Q: What does r²SCAN give for orthorhombic La2GeTaN5 in Cmc21?
A: The electron effective mass along the a axis is 0.27 m₀, the me* along c is 0.68 m₀ and the me*[010] is 0.99 m₀.